First-principles data

[transition-state theory on optB88-vdW//r2SCAN+rVV10] bare (0001) face of ruthenium, reaction Ru(cymene)(chd) → C16H21Ru* + H* (by C-H scission; Ru(cymene)(chd) = (1,3-cyclohexadiene)(p-cymene)ruthenium), lateral cell area 1.01 nm², under 10 Pa of gas (remark: r2SCAN+rVV10 missed its lab check on sticking probabilities; a higher saddle may lie on the way; assumes that the H is carried off; crowded by its periodic images; the adsorbed molecule has a nearly broken bond; with estimated vibrations): log10(net TOF / s⁻¹) at 150 °C, without competing reactions = 2.4, log10(net TOF / s⁻¹) at 250 °C, without competing reactions = 3.9, log10(net TOF / s⁻¹) at 350 °C, without competing reactions = 4.1, log10(net TOF / s⁻¹) at 450 °C, without competing reactions = 4.0
[transition-state theory on optB88-vdW//r2SCAN+rVV10] 2×1 reconstruction of the Si0.5Ge0.5 (100) surface terminated with one chlorine per dimerized atom, reaction SiHCl3 → SiHCl2* + Cl* (opening one of the surface's Si-Ge bonds), lateral cell area 1.22 nm², under 10 Pa of gas (remark: r2SCAN+rVV10 missed its lab check on sticking probabilities; a lower path may exist; one random arrangement of the alloy; the product can fall back, so it assumes a further step that takes 1 s; with estimated vibrations): log10(net TOF / s⁻¹) at 150 °C, without competing reactions = -27.2, log10(net TOF / s⁻¹) at 250 °C, without competing reactions = -24.1, log10(net TOF / s⁻¹) at 350 °C, without competing reactions = -22.3, log10(net TOF / s⁻¹) at 450 °C, without competing reactions = -21.1
[transition-state theory on r2SCAN+rVV10] a-HfO2 (6.7 OH/nm²), reaction O-H* + MoO2Cl2 → O-MoO2Cl* + HCl at a full inhibitor layer of trimethoxy(propyl)silane (bound by Si(nPr)(OMe)3 + H* → SiC5H13O2* + CH4O; 2.5 per nm²), lateral cell area 1.19 nm², under 10 Pa of gas (remark: not checked against measurements; from a constrained structure, not a true saddle; one patch of a glass that a learned potential made; other bonds change too; with estimated vibrations): log10(net TOF / s⁻¹) at 250 °C, without competing reactions = -5.7, log10(net TOF / s⁻¹) at 400 °C, without competing reactions = -4.6, log10(net TOF / s⁻¹) at 550 °C, without competing reactions = -3.9
[transition-state theory on r2SCAN+rVV10] a-Al2O3 (7.2 OH/nm²), reaction [C4H12NSi]* + Mo(cht)(CO)3 → [C4H12NSi]Mo(cht)(CO)2* + CO (Mo(cht)(CO)3 = tricarbonyl(cycloheptatriene)molybdenum) at a full inhibitor layer of bis(dimethylamino)dimethylsilane (bound by SiMe2(NMe2)2 + H* → SiC4H12N* + C2H7N; 1.8 per nm²), less one molecule per cell,, lateral cell area 1.11 nm², under 10 Pa of gas (remark: not checked against measurements; from a constrained structure, not a true saddle; one patch of a glass that a learned potential made; the constraint may raise the top; the slab has a lower form; with estimated vibrations): log10(net TOF / s⁻¹) at 150 °C, without competing reactions = -11.2, log10(net TOF / s⁻¹) at 250 °C, without competing reactions = -9.5, log10(net TOF / s⁻¹) at 350 °C, without competing reactions = -8.3
[transition-state theory on rev-vdW-DF2//r2SCAN+rVV10] bare (110) face of molybdenum, reaction Mo(NMe2)4 → C8H23MoN4* + H* (by C-H scission; Mo(NMe2)4 = tetrakis(dimethylamido)molybdenum) at a full inhibitor layer of acetylacetone (enol) (bound by Hacac → C5H7O2* + ½ H2; 3.3 per nm²), lateral cell area 1.54 nm², under 10 Pa of gas (remark: not checked against measurements; a product has no bond to the surface, and might desorb; an unconfirmed saddle; assumes that the H is carried off; with estimated vibrations): log10(net TOF / s⁻¹) at 150 °C, without competing reactions = -24.3, log10(net TOF / s⁻¹) at 250 °C, without competing reactions = -20.7, log10(net TOF / s⁻¹) at 350 °C, without competing reactions = -18.2
[transition-state theory on rev-vdW-DF2//r2SCAN+rVV10] bare TiN(100) slab, reaction Ru(tmm)(CO)3 → Ru(tmm)(CO)2* + CO* (Ru(tmm)(CO)3 = tricarbonyl(trimethylenemethane)ruthenium) at a full inhibitor layer of hexanethiol (bound by HexSH → C6H13S* + ½ H2; 5.6 per nm²), less one molecule per cell,, lateral cell area 1.78 nm², under 10 Pa of gas (remark: not checked against measurements; a higher saddle may lie on the way; from a constrained structure, not a true saddle; its electronic state is in doubt; the product can fall back, so it assumes a further step that takes 1 s; with estimated vibrations): log10(net TOF / s⁻¹) at 150 °C, without competing reactions = -36.1, log10(net TOF / s⁻¹) at 250 °C, without competing reactions = -31.8, log10(net TOF / s⁻¹) at 350 °C, without competing reactions = -28.9
[transition-state theory on optB88-vdW//r2SCAN+rVV10] clean (001) surface of C54-type TiSi2, reaction HfCl4 → HfCl3* + Cl* at a full inhibitor layer of pyridine (bound by pyridine → C5H4N* + H*; 3.8 per nm²), less one molecule per cell,, lateral cell area 1.57 nm², under 10 Pa of gas (remark: not checked against measurements; a higher saddle may lie on the way; the product can fall back, so it assumes a further step that takes 1 s; the slab has a lower form; with estimated vibrations): log10(net TOF / s⁻¹) at 150 °C, without competing reactions = -9.3, log10(net TOF / s⁻¹) at 250 °C, without competing reactions = -10.2, log10(net TOF / s⁻¹) at 350 °C, without competing reactions = -10.7
[transition-state theory on optB88-vdW//r2SCAN+rVV10] beta-Si3N4 (0001) with 6.0 OH and 6.0 NH groups per nm², reaction O-H* + HfCp2Cl2 → O-Hf(C5H5)Cl2* + CpH (HfCp2Cl2 = dichlorobis(cyclopentadienyl)hafnium), lateral cell area 1.50 nm², under 10 Pa of gas (remark: r2SCAN+rVV10 missed its lab check on sticking probabilities; the slab has a lower form; with estimated vibrations): log10(net TOF / s⁻¹) at 150 °C, without competing reactions = -9.6, log10(net TOF / s⁻¹) at 250 °C, without competing reactions = -8.0, log10(net TOF / s⁻¹) at 350 °C, without competing reactions = -6.8, log10(net TOF / s⁻¹) at 450 °C, without competing reactions = -6.0
[transition-state theory on HSE06-D3(BJ)//r2SCAN+rVV10] Si(100)-2×1:H, with a single H on every dimer atom, reaction Si-H* + Si3H8 → Si-SiH3* + SiH3(SiH3), lateral cell area 1.18 nm², under 10 Pa of gas (remark: r2SCAN+rVV10 missed its lab check on sticking probabilities): log10(net TOF / s⁻¹) at 150 °C, without competing reactions = -19.4, log10(net TOF / s⁻¹) at 250 °C, without competing reactions = -15.7, log10(net TOF / s⁻¹) at 350 °C, without competing reactions = -13.2, log10(net TOF / s⁻¹) at 450 °C, without competing reactions = -11.3
[transition-state theory on rev-vdW-DF2//r2SCAN+rVV10] bare W(110), reaction [CH3S]* + Hf(NMe2)4 → NMe2* + [CH3S]Hf(NMe2)3 (Hf(NMe2)4 = tetrakis(dimethylamido)hafnium) at a full inhibitor layer of methanethiol (bound by MeSH → CH3S* + ½ H2; 8.1 per nm²), less one molecule per cell,, 1.48 nm² cell, gas at 10 Pa (remark: not checked against measurements; an inhibitor lifts off the surface, over an unknown barrier; from a constrained structure, not a true saddle; the final products' energy is unknown; the reference layer relaxed to a lower form; with estimated vibrations): log10(net TOF / s⁻¹) at 150 °C, without competing reactions = -39.4, log10(net TOF / s⁻¹) at 250 °C, without competing reactions = -33.2, log10(net TOF / s⁻¹) at 350 °C, without competing reactions = -28.9
[transition-state theory on optB88-vdW//r2SCAN+rVV10] α-cristobalite SiO2(101) with 4.9 OCH3 per nm², reaction aniline → C6H6N(CH3)* + H* (in which the surface's O-C bond parts, with what it took from the surface in brackets), 1.63 nm² cell, gas at 10 Pa (remark: r2SCAN+rVV10 missed its lab check on sticking probabilities; a product has no bond to the surface, and might desorb; with estimated vibrations): log10(net TOF / s⁻¹) at 150 °C, without competing reactions = -24.1, log10(net TOF / s⁻¹) at 250 °C, without competing reactions = -20.0, log10(net TOF / s⁻¹) at 350 °C, without competing reactions = -17.1, log10(net TOF / s⁻¹) at 450 °C, without competing reactions = -15.0
[transition-state theory on ωB97M-V//r2SCAN+rVV10] amorphous Ta2O5 with 4.7 OH per nm², reaction O-H* + Ru(EtCp)2 → O-Ru(EtCp)* + EtCpH (Ru(EtCp)2 = bis(ethylcyclopentadienyl)ruthenium) at a full inhibitor layer of butanethiol (bound by BuSH + OH* → C4H9S* + H2O; 3.1 per nm²), 1.27 nm² cell, gas at 10 Pa (remark: not checked against measurements; from a constrained structure, not a true saddle; one patch of a glass that a learned potential made; the separated products may be too high; the slab has a lower form; with estimated vibrations): log10(net TOF / s⁻¹) at 150 °C, without competing reactions = -11.6, log10(net TOF / s⁻¹) at 250 °C, without competing reactions = -9.7, log10(net TOF / s⁻¹) at 350 °C, without competing reactions = -8.5
[transition-state theory on r2SCAN+rVV10] bare (111) face of copper, reaction Hf(NMe2)4 → C8H23HfN4* + H* (by C-H scission; Hf(NMe2)4 = tetrakis(dimethylamido)hafnium) at a full inhibitor layer of 1,2,4-triazole (bound by triazole → C2H2N3* + ½ H2; 5.4 per nm²), lateral cell area 1.48 nm², under 10 Pa of gas (remark: not checked against measurements; assumes that the H is carried off; the inhibitors move aside, over an unknown barrier; with estimated vibrations): log10(net TOF / s⁻¹) at 150 °C, without competing reactions = -2.3, log10(net TOF / s⁻¹) at 250 °C, without competing reactions = 0.0, log10(net TOF / s⁻¹) at 350 °C, without competing reactions = -0.7
[transition-state theory on r2SCAN+rVV10] Cu2O(100) surface bearing 5.6 bridging OH groups per nm², representing the native oxide of copper, reaction [C4H9S]* + Ru(tmm)(CO)3 → [C4H9S]Ru(tmm)(CO)2* + CO (Ru(tmm)(CO)3 = tricarbonyl(trimethylenemethane)ruthenium) at a full inhibitor layer of butanethiol (bound by BuSH + OH* → C4H9S* + H2O; 5.6 per nm²), lateral cell area 1.43 nm², under 10 Pa of gas (remark: not checked against measurements; from a constrained structure, not a true saddle; the final products' energy is unknown; with estimated vibrations): log10(net TOF / s⁻¹) at 150 °C, without competing reactions = -68.3, log10(net TOF / s⁻¹) at 250 °C, without competing reactions = -55.4, log10(net TOF / s⁻¹) at 350 °C, without competing reactions = -46.6
[transition-state theory on HSE06-D3(BJ)//r2SCAN+rVV10] amorphous TiO2 with 4.1 OH per nm², reaction O-[C3H9Si]* + HfCl4 → O-HfCl3* + [C3H9Si]Cl at a full inhibitor layer of (dimethylamino)trimethylsilane (bound by SiMe3(NMe2) + H* → SiC3H9* + C2H7N; 3.4 per nm²), less one molecule per cell,, 1.46 nm² cell, gas at 10 Pa (remark: not checked against measurements; one patch of a glass that a learned potential made; with estimated vibrations): log10(net TOF / s⁻¹) at 150 °C, without competing reactions = -8.5, log10(net TOF / s⁻¹) at 250 °C, without competing reactions = -4.4, log10(net TOF / s⁻¹) at 350 °C, without competing reactions = -1.6
[transition-state theory on optB88-vdW//r2SCAN+rVV10] wurtzite-structure (B4) CoO(0001) with 5.7 bridging OH per nm², standing in for the native oxide of cobalt, reaction O-H* + Ru(tmm)(CO)3 → O-Ru(CO)3(tmm·H)* (Ru(tmm)(CO)3 = tricarbonyl(trimethylenemethane)ruthenium) at a full inhibitor layer of acetylacetone (enol) (bound by Hacac + OH* → C5H7O2* + H2O; 2.8 per nm²), lateral cell area 1.40 nm², under 10 Pa of gas (remark: not checked against measurements; from a constrained structure, not a true saddle; other bonds change too; this method nearly closes the oxide's gap; with estimated vibrations): log10(net TOF / s⁻¹) at 150 °C, without competing reactions = -23.1, log10(net TOF / s⁻¹) at 250 °C, without competing reactions = -18.8, log10(net TOF / s⁻¹) at 350 °C, without competing reactions = -15.9
[transition-state theory on optB88-vdW//r2SCAN+rVV10] hydroxylated monoclinic ZrO2(-111) facet bearing 4.5 bridging OH groups per square nanometer, reaction O-[C3H9Si]* + HfCl4 → O-HfCl3* + [C3H9Si]Cl at a full inhibitor layer of (dimethylamino)trimethylsilane (bound by SiMe3(NMe2) + H* → SiC3H9* + C2H7N; 3.0 per nm²), lateral cell area 1.33 nm², under 10 Pa of gas (remark: not checked against measurements; from a constrained structure, not a true saddle; the top may be a constrained point on the way into the layer; with estimated vibrations): log10(net TOF / s⁻¹) at 150 °C, without competing reactions = -7.3, log10(net TOF / s⁻¹) at 250 °C, without competing reactions = -5.9, log10(net TOF / s⁻¹) at 350 °C, without competing reactions = -4.9
[transition-state theory on optB88-vdW//r2SCAN+rVV10] bare (0001) face of cobalt, reaction Hf(NMe2)4 → C8H23HfN4* + H* (by C-H scission; Hf(NMe2)4 = tetrakis(dimethylamido)hafnium) at a full inhibitor layer of 3-hexyne (bound by hexyne → C6H9* + ½ H2; 3.4 per nm²), less one molecule per cell,, lateral cell area 1.47 nm², under 10 Pa of gas (remark: not checked against measurements; assumes that the H is carried off; with estimated vibrations): log10(net TOF / s⁻¹) at 150 °C, without competing reactions = -5.4, log10(net TOF / s⁻¹) at 250 °C, without competing reactions = -5.4, log10(net TOF / s⁻¹) at 350 °C, without competing reactions = -5.4